{"formula": "Br-passivated Si(001)-(2×1)", "case": "neutral Pb atom on Si's site, 2.36 nm² slab cell", "xc": "r2SCAN+rVV10", "mean length of the Pb atom's bonds to the host (in the top atomic layer) [Å]": 2.65, "mean length of the Pb atom's bonds to the host (in the second atomic layer) [Å]": 2.61, "mean length of the Pb atom's bonds to the host (in the third atomic layer (between the dimer rows)) [Å]": 2.59, "mean length of the Pb atom's bonds to the host (in the third atomic layer (under a dimer row)) [Å]": 2.58, "mean length of the Pb atom's bonds to the host (in the fourth atomic layer (between the dimer rows)) [Å]": 2.60, "mean length of the Pb atom's bonds to the host (in the fourth atomic layer (under a dimer row)) [Å]": 2.56}